Cs2AgP (Cmcm)
functional: DFT (r2SCAN)
r2SCAN gap without the coupling: 1.17 eV

trigonal KRuInH$_6$ (P312)
functional: DFT (r2SCAN)
r2SCAN gap without the coupling: 2.40 eV

rhombohedral Li$_2$Mg$_3$GeSi (R3m)
functional: DFT (r2SCAN)
r2SCAN gap without the coupling: 0.25 eV

monoclinic C$_{14}$H$_2$F$_{10}$N$_2$ (P2$_1$/c)
functional: DFT (r2SCAN)
r2SCAN gap without the coupling: 2.52 eV

cubic GaTaF$_6$ (Fm$\bar{3}$m)
functional: DFT (r2SCAN)
r2SCAN gap without the coupling: 4.53 eV

K2Sc2SnS6 (C2/m)
functional: DFT (r2SCAN)
r2SCAN gap without the coupling: 1.59 eV

monoclinic ordered LaI$_{0.5}$Br$_{2.5}$ (Pm)
functional: DFT (r2SCAN)
r2SCAN gap without the coupling: 3.26 eV

triclinic CaHAt$_2$ (P$\bar{1}$)
functional: DFT (r2SCAN)
r2SCAN gap without the coupling: 3.87 eV

rhombohedral C$_{12}$H$_{30}$Cl$_3$CoN$_6$ (R$\bar{3}$)
functional: DFT (r2SCAN)
r2SCAN gap without the coupling: 2.59 eV

monoclinic Cs$_3$Sb$_2$(NO$_3$)$_3$F$_6$ (C2/c)
functional: DFT (r2SCAN)
r2SCAN gap without the coupling: 3.68 eV

rhombohedral K$_4$La$_3$ScS$_8$ (R$\bar{3}$m)
functional: DFT (r2SCAN)
r2SCAN gap without the coupling: 2.57 eV

orthorhombic K$_4$ZnBi$_2$ (C222$_1$)
functional: DFT (r2SCAN)
r2SCAN gap without the coupling: 0.94 eV

monoclinic C$_4$H$_9$NO (P2$_1$/c)
functional: DFT (r2SCAN)
r2SCAN gap without the coupling: 5.37 eV

La2YbSnO6 (R-3)
functional: DFT (r2SCAN)
r2SCAN gap without the coupling: 0.30 eV

kesterite-type Cu$_2$ZnSnS$_4$
functional: DFT (r2SCAN)
r2SCAN gap without the coupling: 0.48 eV

RbKSe2 (P-62m)
functional: DFT (r2SCAN)
r2SCAN gap without the coupling: 1.07 eV